Simulation summary

Task: estimate the DFT (r2SCAN) result for the (100) surface of Mg2ZnN2 [I4/mmm] (9.4 Å film).
Answer: mean distance to the nearest neighbour 1.913 Å, distance between the film's outermost nuclei 8.195 Å and shortest distance between two atoms 1.797 Å

Task: estimate the DFT (PBEsol) result for a (001)-oriented surface of orthorhombic BaCdO2 [Pnma, no. 62] (film thickness 11.9 Å).
Answer: theoretical band gap 1.42 eV

Task: estimate the hybrid DFT (HSE06) result for cubic NiGaSn [F-43m, no. 216].
Answer: density of states within about 0.4 eV of the Fermi level 0.269 states/eV per atom

Task: estimate the HSE12s result for the (101) surface of Hf5Fe4Pd [P4/mmm] (9.1 Å film) (remark: doubtful).
Answer: spin polarisation near the Fermi level 6.19 %

Q: What does hybrid DFT (HSE06) give for a (10-11)-oriented surface of trigonal BaMg2P2O8 [P-3, no. 147] (film thickness 12.0 Å)?
A: The electron affinity is 1.49 eV.

Q: What does BEEF-vdW give for C substituting for N (6-fold site) in Ca3Ta3WN8 [R-3m] (1 in 16) (remark: doubtful: it includes the strain energy of another functional's geometry)?
A: The substitution energy is 1.83 eV.

Task: estimate the hybrid DFT (HSE06) result for a (100)-oriented surface of monoclinic AuInTe2 [P21, no. 4] (film thickness 6.8 Å).
Answer: theoretical smallest direct gap 1.771 eV

Q: What does r2SCAN+SOC give for orthorhombic LaIr2SnSb [Cmme, no. 67]?
A: The density of states within about 0.4 eV of the Fermi level is 0.568 states/eV per atom.